We ran r²SCAN on a freestanding 1.14 nm (111) film of cubic tantalum nitride (Fm$\bar{3}$m) (9-layer slab, Ta-terminated on both sides) (remark: this method missed its lab check on elements' work functions) and found that its workfunction ϕ is 4.94 eV.
We ran rev-vdW-DF2 on an adlayer of CHC on the Al-terminated (110) surface of D0₂₃-type ZrAl$_{3}$ (simulation cell of 1.47 nm² in the surface plane) and found that its Φ at 0.7 adsorbates per nm² is 4.10 eV, its adsorbate Bader charge, averaged over the adlayer, at 0.7 adsorbates/nm² is -2.71 e, its Φ at 2.7 adsorbates per nm² is 4.22 eV, its adsorbate Bader charge, averaged over the adlayer, at 2.7 adsorbates/nm² is -2.59 e, its Φ at 4.1 adsorbates per nm² is 4.34 eV and its adsorbate Bader charge, averaged over the adlayer, at 4.1 adsorbates/nm² is -2.52 e.
When an adlayer of acac on Al-terminated Ni2Al3(10-11) (1.21 nm² cell, acac: acetylacetonate) is calculated with rev-vdW-DF2 (remark: the surface itself rearranges; a forced packing, past saturation), the Φ at 5.0 adsorbates per nm² is 2.97 eV and the adsorbate Bader charge, averaged over the adlayer, at 5.0 adsorbates/nm² is -1.69 e.
When a freestanding 1.28 nm (100) film of orthorhombic nickel monosilicide (Pnma) (20-atomic-layer slab, Si-terminated on both sides, unrelaxed spacing of 0.87 Å to the subsurface Ni layer, ordered O adlayer of 5.4 atoms/nm² on the top surface) is calculated with PBEsol on rescaled r2SCAN geometries (remark: this method missed its lab check on elements' work functions), the mean work function φ (upper and lower surfaces) is 5.43 eV.
When a freestanding 0.43 nm (11$\bar{2}$0) film of hexagonal Al$_{3}$Ir (P6$_{3}$/mmc) (thickness of 2 atomic planes) is calculated with r²SCAN (remark: this method missed its lab check on elements' work functions), the workfunction ϕ is 4.65 eV.
We ran PBEsol on rescaled r2SCAN geometries on a freestanding 1.14 nm (110) film of tetragonal tungsten disilicide (I4/mmm) (5-atomic-layer slab, ordered F adsorption on the top side at a coverage of 5.6 × 10¹⁴ atoms/cm²) (remark: this method missed its lab check on elements' work functions) and found that its mean work function φ (upper and lower surfaces) is 5.20 eV.
When a free-standing 1.18 nm thick (111) film of Mo (Im-3m) (13 atomic layers, with 5.8 H atoms/nm² adsorbed in an ordered layer on the top face) is calculated with PBEsol on rescaled r2SCAN geometries (remark: this method missed its lab check on elements' work functions), the mean work function φ (upper and lower surfaces) is 4.10 eV.
We ran rev-vdW-DF2 on N/Rh(100) adlayer system with atomic N (simulation cell of 1.16 nm² in the surface plane) and found that its Φ at 6.9 adsorbates per nm² is 5.62 eV, its adsorbate Bader charge, averaged over the adlayer, at 6.9 adsorbates/nm² is -0.81 e, its Φ at 7.7 adsorbates per nm² is 5.59 eV and its adsorbate Bader charge, averaged over the adlayer, at 7.7 adsorbates/nm² is -0.76 e.
When a free-standing [100] NW (diameter 0.63 nm) of tetragonal diplatinum silicide (I4/mmm) (modeled as a periodic Pt$_{5}$Si$_{3}$ cell of 8 atoms) is calculated with RPBE on rescaled r2SCAN geometries (remark: this method missed its lab check on elements' work functions; partly reconstructed from the ideal cut; counted from a Fermi level inside its gap), the workfunction ϕ is 4.98 eV.
When a freestanding 1.09 nm (001) film of orthorhombic hafnium disilicide (Cmcm) (thickness of 6 atomic planes) is calculated with r²SCAN (remark: this method missed its lab check on elements' work functions), the workfunction ϕ is 4.32 eV.
We ran PBEsol on rescaled r2SCAN geometries on a free-standing 0.62 nm diameter [10-10] nanowire of Cu2Al3 (P-3m1) (15 atoms per repeat, as Al9Cu6) (remark: this method missed its lab check on elements' work functions; run without spin, though it may be magnetic) and found that its workfunction ϕ is 4.34 eV.
We ran r²SCAN on a freestanding 1.32 nm (110) film of tetragonal Os$_{2}$Al$_{3}$ (I4/mmm) (thickness of 6 atomic planes) (remark: this method missed its lab check on elements' work functions) and found that its workfunction ϕ is 4.87 eV.
We ran r2SCAN+rVV10 on W(110) precovered with 0.5 ML O in threefold hollow sites (2×1), with 3.5 F/nm² then adsorbed (lateral cell area of 1.13 nm²) (remark: this method missed its lab check on level shifts) and found that its electronic work function is 5.51 eV and its work-function difference, modified minus unmodified surface is 0.39 eV.
We ran RPBE on rescaled r2SCAN geometries on a free-standing [001] NW (diameter 0.49 nm) of orthorhombic Cu$_{3}$Al (Pmmn) (repeat unit Al$_{2}$Cu$_{5}$ (7 atoms), axes chosen so that a is shorter than b) (remark: this method missed its lab check on elements' work functions; partly reconstructed from the ideal cut; run without spin, though it may be magnetic) and found that its workfunction ϕ is 4.06 eV.
When a freestanding 1.19 nm (111) film of cubic gold (Fm$\bar{3}$m) (5-atomic-layer slab, ordered F adsorption on the top side at a coverage of 6.8 × 10¹⁴ atoms/cm²) is calculated with PBEsol on rescaled r2SCAN geometries (remark: this method missed its lab check on elements' work functions), the mean work function φ (upper and lower surfaces) is 6.18 eV.
We ran rev-vdW-DF2 on an adlayer of atomic F on Al-terminated NiAl(100) (1.0 nm² cell) (remark: may be far too high, as forms that rebuild the surface were set aside) and found that its Φ at 20.1 adsorbates per nm² is 5.52 eV and its adsorbate Bader charge, averaged over the adlayer, at 20.1 adsorbates/nm² is -0.91 e.
We ran r²SCAN on a freestanding 0.66 nm (112) film of tetragonal niobium phosphide (I4$_{1}$md) (asymmetric slab of 6 atomic layers, ordered Cl adlayer (3.4 atoms/nm²) on the Nb-terminated top surface) (remark: this method missed its lab check on elements' work functions; magnetic here, unlike the bulk, perhaps spuriously) and found that its mean work function φ (upper and lower surfaces) is 4.65 eV.
We ran r2SCAN+rVV10 on initially bare ZrN(100), after adsorbing 7.2 O per nm² (0.84 nm² cell) (remark: a rebuilt layer, which a real surface needn't reach; the slab may be too thin) and found that its electronic work function is 4.00 eV and its work-function difference, modified minus unmodified surface is 1.72 eV.
We ran r2SCAN+rVV10 on initially bare Ir(100), after adsorbing 0.9 Br per nm² (1.18 nm² cell) (remark: this method missed its lab check on level shifts) and found that its electronic work function is 5.42 eV and its work-function difference, modified minus unmodified surface is -0.32 eV.
We ran r²SCAN on a freestanding 0.62 nm (010) film of orthorhombic titanium disilicide (Fddd) (a < b < c setting, 9 layers of atoms, top and bottom cleaved 0.72 Å beyond the next Ti layer to expose Si, top covered with an ordered array of 4.9 N adatoms per nm²) (remark: this method missed its lab check on elements' work functions; partly reconstructed from the ideal cut) and found that its mean work function φ (upper and lower surfaces) is 5.11 eV.
When a free-standing 3.15 nm thick (100) film of OsAl (Pm-3m) (21 atomic layers, both faces Al-terminated) is calculated with PBEsol on rescaled r2SCAN geometries (remark: this method missed its lab check on elements' work functions), the workfunction ϕ is 3.13 eV.
When NO on RuAl(110) with mixed Al/Ru termination (simulation cell of 1.01 nm² in the surface plane) is calculated with rev-vdW-DF2 (remark: lies above a mixture of thinner and denser layers in rev-vdW-DF2), the Φ at 14.8 adsorbates per nm² is 5.88 eV and the adsorbate Bader charge, averaged over the adlayer, at 14.8 adsorbates/nm² is -0.47 e.
When an adlayer of OH on Al/Cu-terminated θ-CuAl$_{2}$(101) (simulation cell of 1.41 nm² in the surface plane) is calculated with rev-vdW-DF2 (remark: the surface itself rearranges), the Φ at 8.5 adsorbates per nm² is 3.27 eV and the adsorbate Bader charge, averaged over the adlayer, at 8.5 adsorbates/nm² is -0.93 e.
We ran r²SCAN on a freestanding 1.21 nm (010) film of orthorhombic palladium monosilicide (Pnma) (thickness of 7 atomic planes) (remark: this method missed its lab check on elements' work functions) and found that its workfunction ϕ is 4.71 eV.